DFT results

Task: estimate the PBEsol result for SnPb5Se6 [C2/m].
Answer: energy of formation -0.51 eV per atom

Q: What does PET-OMAD-S (machine-learned potential) give for AgPd2Sr2 [C2/c]?
A: The energy of formation is -0.49 eV per atom.

Q: What does PET-MAD-S 1.6 (machine-learned potential) give for KCuS [Cmcm]?
A: The energy of formation is -0.88 eV per atom.

Task: estimate the r²SCAN result for In3La6PSe2 [C2/m].
Answer: energy of formation -1.31 eV per atom

Task: estimate the RPA@r2SCAN result for Ti2FeCu [P4/mmm].
Answer: energy of formation -0.19 eV per atom

Q: What does OFR2 give for full-Heusler Ru2MnSb?
A: The energy of formation is -0.12 eV per atom.

Task: estimate the r²SCAN result for Pb3CdSe4 [I4/mmm].
Answer: energy of formation -0.65 eV per atom

Task: estimate the OFR2 result for WTaTe4 [Cmm2] (remark: doubtful: it includes the strain energy of another functional's geometry).
Answer: energy of formation -0.22 eV per atom

Q: What does PBEsol give for ReLi2S3 [R-3c]?
A: The energy of formation is -0.77 eV per atom.

Task: estimate the rev-vdW-DF2 result for W2V2Se3Te5 [P3m1].
Answer: energy of formation -0.33 eV per atom

Task: estimate the SCAN+rVV10 result for MgGeZnSe3 [P3m1].
Answer: energy of formation -0.67 eV per atom

Q: What does OFR2 give for Y4O3 [I4/mmm]?
A: The energy of formation is -2.50 eV per atom.